At the r²SCAN+rVV10 with HSE06 band edges level, the CdBr₂(0001) [P6₃mc] [4H polytype]/La₂O₂S(0001) [P-3m1] interface, fit 2 shows a valence offset (film less substrate) of -2.24 eV and a conduction offset (film less substrate) of -2.43 eV.
At the r²SCAN+rVV10 level, HfB₂(11-20) [P6/mmm] deposited on AlN(11-20) [P6₃mc], fit 3 shows a shortest distance across of 1.67 Å and an interface dipole of 1.72 eV.